amorphous oxide of In and Ga in the atomic ratio 1:5, O atom (bonded to 3 Ga; 2.99 Å from the defect) (the lower in coupling of 2 such) at an O vacancy holding one H (charge +1; as H on metal; the missing O was bonded to 1 In and 2 Ga; nearest metals Ga at 2.0 Å, In at 2.1 Å, Ga at 3.0 Å, Ga at 3.1 Å and Ga at 3.6 Å) | r2SCAN meta-GGA (remark: such values missed their lab check; a learned potential made the glass) | quadrupole coupling C_Q of ¹⁷O: 5.04 MHz | field-gradient asymmetry η: 0.24
amorphous Ga-Zn oxide (Ga:Zn = 1:1), O atom (bonded to 3 Ga; 3.12 Å from the defect) at an O vacancy with one H 2.2 Å away (charge -1; as H on metal; the missing O was bonded to 2 Ga and 2 Zn; the metals nearest to the vacant site are Ga at 1.4 Å, Ga at 1.6 Å, Zn at 2.1 Å, Zn at 2.6 Å and Zn at 2.7 Å) | HSE06 on r2SCAN geometries (remark: such values missed their lab check; a learned potential made the glass; metals trap two of the electrons) | quadrupole coupling C_Q of ¹⁷O: 5.64 MHz
amorphous oxide of Ga and Zn in the atomic ratio 2:1, O atom (bonded to 2 Ga and 2 Zn; 3.08 Å from the defect) at an O vacancy with one H 3.6 Å away (charge -1; as H on metal; the missing O was bonded to 2 Ga and 1 Zn; the metals nearest to the vacant site are Ga at 1.5 Å, Ga at 1.6 Å, Zn at 2.1 Å, Ga at 3.2 Å and Ga at 3.2 Å) | LAK on r2SCAN geometries (remark: such values missed their lab check; a learned potential made the glass; metals trap two of the electrons; includes a lasting rearrangement of the glass) | quadrupole coupling C_Q of ¹⁷O: -2.87 MHz
amorphous In-Zn oxide (In:Zn = 1:2), O atom (bonded to 2 In and 2 Zn; to 2 In and 3 Zn without the defect; 2.87 Å from the defect) at an O vacancy holding two H (charge +2; as one H on metal and a hydroxyl; the missing O was bonded to 2 In and 2 Zn; nearest metals In at 2.1 Å, Zn at 2.1 Å, Zn at 2.4 Å, In at 2.8 Å and Zn at 3.0 Å) | LAK on r2SCAN geometries (remark: such values missed their lab check; a learned potential made the glass) | quadrupole coupling C_Q of ¹⁷O: 1.74 MHz
amorphous oxide of In and Ga in the atomic ratio 1:2, O atom (bonded to 1 In and 2 Ga; 3.32 Å from the defect) at an O vacancy (charge 0; the missing O was bonded to 3 In and 1 Ga; nearest metals Ga at 1.8 Å, In at 2.0 Å, In at 2.0 Å, In at 2.8 Å and In at 3.6 Å) | LAK on r2SCAN geometries (remark: such values missed their lab check; a learned potential made the glass) | quadrupole coupling C_Q of ¹⁷O: 3.84 MHz
amorphous indium gallium zinc oxide with an atomic ratio of In:Ga:Zn = 3:1:1, O atom (bonded to 2 In and 1 Ga at 1.86 to 2.18 Å) (the higher in coupling of 2 such), pristine, quenched model 5 | HSE06 on r2SCAN geometries (remark: such values missed their lab check; a learned potential made the glass) | quadrupole coupling C_Q of ¹⁷O: 5.23 MHz
amorphous indium gallium zinc oxide with an atomic ratio of In:Ga:Zn = 1:3:6, O atom (bonded to 4 Zn at 1.93 to 2.04 Å) (the higher in coupling of 2 such), pristine, quenched model 6 | r2SCAN meta-GGA (remark: such values missed their lab check; a learned potential made the glass) | quadrupole coupling C_Q of ¹⁷O: 2.02 MHz | field-gradient asymmetry η: 0.87
amorphous indium gallium zinc oxide with an atomic ratio of In:Ga:Zn = 2:1:2, O atom (bonded to 1 In, 1 Ga and 1 Zn; 3.17 Å from the defect) at interstitial H (charge +1; as a hydroxyl; nearest metals Zn at 2.4 Å, Zn at 2.5 Å, Zn at 2.5 Å, In at 2.6 Å and In at 3.0 Å) | HSE06 on r2SCAN geometries (remark: such values missed their lab check; a learned potential made the glass; includes a lasting rearrangement of the glass) | quadrupole coupling C_Q of ¹⁷O: -4.78 MHz
amorphous In-Zn oxide (In:Zn = 2:1), O atom (bonded to 3 In; 3.04 Å from the defect) at an O vacancy (charge 0; the missing O was bonded to 3 In; nearest metals In at 1.7 Å, In at 2.1 Å, In at 3.4 Å, In at 3.6 Å and In at 3.8 Å) | HSE06 on r2SCAN geometries (remark: such values missed their lab check; a learned potential made the glass; it may ionize in a larger cell) | quadrupole coupling C_Q of ¹⁷O: 5.80 MHz
Ga2O3 with an amorphous structure, O atom (bonded to 3 Ga at 1.84 to 2.20 Å), pristine, quenched model 5 | r2SCAN meta-GGA (remark: such values missed their lab check; a learned potential made the glass) | quadrupole coupling C_Q of ¹⁷O: 4.64 MHz | field-gradient asymmetry η: 0.33
amorphous indium gallium zinc oxide with an atomic ratio of In:Ga:Zn = 2:1:3, O atom (bonded to 2 In, 1 Ga and 1 Zn; to 2 In, 1 Ga and 2 Zn without the defect; 2.90 Å from the defect) at an O vacancy (charge 0; the missing O was bonded to 3 In and 1 Zn; nearest metals Zn at 1.9 Å, In at 1.9 Å, In at 2.1 Å, In at 2.3 Å and Ga at 3.3 Å) | LAK on r2SCAN geometries (remark: such values missed their lab check; a learned potential made the glass) | quadrupole coupling C_Q of ¹⁷O: -2.17 MHz
amorphous oxide of In and Ga in the atomic ratio 2:1, O atom (bonded to 2 In and 1 Ga; 2.96 Å from the defect) at an O vacancy holding one H (charge -1; as H on metal; the missing O was bonded to 2 In and 1 Ga; nearest metals Ga at 1.6 Å, In at 1.9 Å, In at 2.4 Å, In at 3.1 Å and Ga at 3.1 Å) | r2SCAN meta-GGA (remark: such values missed their lab check; a learned potential made the glass; metals trap two of the electrons, and in HSE06 such forms are almost never as stable as charge +1) | quadrupole coupling C_Q of ¹⁷O: 5.92 MHz | field-gradient asymmetry η: 0.41
amorphous indium gallium zinc oxide with an atomic ratio of In:Ga:Zn = 2:3:1, O atom (bonded to 2 In and 1 Ga; 3.10 Å from the defect) at an O vacancy holding two H (charge 0; as two H on metals; the missing O was bonded to 2 In and 1 Ga; nearest metals Ga at 1.8 Å, In at 2.1 Å, In at 2.5 Å, Ga at 3.0 Å and Zn at 3.0 Å) | r2SCAN meta-GGA (remark: such values missed their lab check; a learned potential made the glass) | quadrupole coupling C_Q of ¹⁷O: 5.82 MHz | field-gradient asymmetry η: 0.45
amorphous indium gallium zinc oxide with an atomic ratio of In:Ga:Zn = 5:1:3, O atom (bonded to 2 In, 1 Ga and 1 Zn; 3.68 Å from the defect) at an O vacancy with one H 2.5 Å away (charge -1; as H on metal; the missing O was bonded to 3 In and 1 Zn; the metals nearest to the vacant site are In at 1.6 Å, In at 1.8 Å, Zn at 2.7 Å, In at 2.7 Å and In at 3.3 Å) | LAK on r2SCAN geometries (remark: such values missed their lab check; a learned potential made the glass; metals trap two of the electrons, and in HSE06 such forms are almost never as stable as charge +1) | quadrupole coupling C_Q of ¹⁷O: 1.66 MHz
amorphous In-Ga-Zn oxide (In:Ga:Zn = 10:1:1), O atom (bonded to 2 In and 1 Ga at 1.83 to 2.20 Å), defect-free, quenched sample 5 | r2SCAN meta-GGA (remark: such values missed their lab check; a learned potential made the glass) | quadrupole coupling C_Q of ¹⁷O: 4.19 MHz | field-gradient asymmetry η: 0.53
amorphous oxide of In and Zn in the atomic ratio 5:1, O atom (bonded to 3 In and 1 Zn; 3.71 Å from the defect) at interstitial H (charge +1; as a hydroxyl; nearest metals In at 2.6 Å, In at 2.7 Å, In at 2.8 Å, In at 2.9 Å and In at 3.1 Å) | LAK on r2SCAN geometries (remark: such values missed their lab check; a learned potential made the glass) | quadrupole coupling C_Q of ¹⁷O: 2.93 MHz
amorphous In-Ga-Zn oxide (In:Ga:Zn = 1:4:1), O atom (bonded to 2 In and 1 Ga; to 2 In and 2 Ga without the defect; 2.84 Å from the defect) at interstitial H (charge -1; as H on metal; nearest metals Ga at 1.8 Å, In at 1.9 Å, Ga at 2.2 Å, Ga at 3.2 Å and Ga at 3.3 Å) | HSE06 on r2SCAN geometries (remark: such values missed their lab check; a learned potential made the glass; usually not the lowest form at this charge; includes a lasting rearrangement of the glass) | quadrupole coupling C_Q of ¹⁷O: 4.86 MHz
amorphous oxide of Ga and Zn in the atomic ratio 1:2, O atom (bonded to 2 Ga and 2 Zn; 3.91 Å from the defect) at an O vacancy (charge +2; the missing O was bonded to 1 Ga and 2 Zn; nearest metals Zn at 1.8 Å, Ga at 1.9 Å, Zn at 2.2 Å, Ga at 3.1 Å and Zn at 3.4 Å) | HSE06 on r2SCAN geometries (remark: such values missed their lab check; a learned potential made the glass; includes a lasting rearrangement of the glass) | quadrupole coupling C_Q of ¹⁷O: -2.89 MHz
amorphous indium gallium zinc oxide with an atomic ratio of In:Ga:Zn = 3:2:1, O atom (bonded to 2 In, 1 Ga and 1 Zn; 3.25 Å from the defect) at interstitial H (charge -1; as a hydroxyl; nearest metals Ga at 2.3 Å, Ga at 2.6 Å, Zn at 2.6 Å, Ga at 2.7 Å and In at 2.9 Å) | r2SCAN meta-GGA (remark: such values missed their lab check; a learned potential made the glass; it may ionize in a larger cell; metals trap two of the electrons, and in HSE06 such forms are almost never as stable as charge +1) | quadrupole coupling C_Q of ¹⁷O: 3.75 MHz | field-gradient asymmetry η: 0.53
amorphous indium gallium zinc oxide with an atomic ratio of In:Ga:Zn = 1:2:1, O atom (bonded to 3 Ga and 1 Zn at 1.87 to 2.28 Å), pristine, quenched model 7 | HSE06 on r2SCAN geometries (remark: such values missed their lab check; a learned potential made the glass) | quadrupole coupling C_Q of ¹⁷O: 3.22 MHz
amorphous indium gallium zinc oxide with an atomic ratio of In:Ga:Zn = 1:1:4, O atom (bonded to 2 In and 2 Zn at 1.92 to 2.20 Å), pristine, quenched model 6 | HSE06 on r2SCAN geometries (remark: such values missed their lab check; a learned potential made the glass) | quadrupole coupling C_Q of ¹⁷O: 1.28 MHz
amorphous indium gallium zinc oxide with an atomic ratio of In:Ga:Zn = 4:1:1, O atom (bonded to 3 In and 1 Zn; 2.96 Å from the defect) at an O vacancy (charge 0; the missing O was bonded to 3 In and 2 Zn; nearest metals In at 1.5 Å, In at 2.3 Å, In at 2.4 Å, Zn at 2.4 Å and Zn at 2.5 Å) | r2SCAN meta-GGA (remark: such values missed their lab check; a learned potential made the glass) | quadrupole coupling C_Q of ¹⁷O: -1.98 MHz | field-gradient asymmetry η: 0.77
amorphous oxide of In and Zn in the atomic ratio 1:5, O atom (bonded to 1 In and 3 Zn; 3.65 Å from the defect) at an O vacancy holding one H (charge -1; as H on metal; the missing O was bonded to 1 In and 3 Zn; nearest metals Zn at 1.6 Å, Zn at 1.9 Å, In at 2.1 Å, Zn at 2.5 Å and Zn at 3.1 Å) | LAK on r2SCAN geometries (remark: such values missed their lab check; a learned potential made the glass; it may ionize in a larger cell; metals trap two of the electrons, and in HSE06 such forms are almost never as stable as charge +1) | quadrupole coupling C_Q of ¹⁷O: -2.55 MHz
amorphous indium gallium zinc oxide with an atomic ratio of In:Ga:Zn = 1:1:2, O atom (bonded to 3 In and 1 Zn; 3.12 Å from the defect) at an O vacancy holding two H (charge +2; as one H on metal and a hydroxyl; the missing O was bonded to 1 Ga and 2 Zn; nearest metals Ga at 1.9 Å, Zn at 2.0 Å, Zn at 2.5 Å, Ga at 3.3 Å and Zn at 3.4 Å) | LAK on r2SCAN geometries (remark: such values missed their lab check; a learned potential made the glass) | quadrupole coupling C_Q of ¹⁷O: 2.57 MHz